gas-phase dissociation HfCpBr2⁺ → HfBr2 + Cp⁺ by ωB97M-V//ωB97X-D3(BJ) (remark: not checked against measurements; spin-contaminated) -> dissociation energy at 0 K 6.23 eV
LiTaO3 in R3c, LiNbO3-type structure, in hydrostatic tension by r²SCAN -> relative volume change at 0.8% mean linear strain 2.4 %, relative volume change at 2% mean linear strain 6.1 %, relative volume change at 4% mean linear strain 12.5 %, relative volume change at 4.5% mean linear strain 14.1 %, relative volume change at 5% mean linear strain 15.7 %, relative volume change at 5.4% mean linear strain 17.0 %
Cu in #225, Zr-N pair (Zr on Cu's site and interstitial N), supercell with 108 lattice sites by PBEsol on rescaled r²SCAN geometries (remark: not checked against measurements; only an order of magnitude, with no vibrational entropy) -> log10 of the equilibrium association constant K = [XY]/([X][Y]) in dilute solution at 100 °C (pair and free-solute concentrations per host atom) 15.4, log10 of the equilibrium association constant K = [XY]/([X][Y]) in dilute solution at 400 °C (pair and free-solute concentrations per host atom) 8.9
wurtzite-type GaN containing Ti at 12.5% of cation sites and charge-balancing cation vacancies at 4.17% of cation sites, no applied stress, one SQS realization with cell contents Ga<sub>40</sub>Ti<sub>6</sub>N<sub>48</sub> by r²SCAN+rVV10 (remark: not checked against measurements) -> thickness-extensional coupling factor squared, k_t² 2.9 %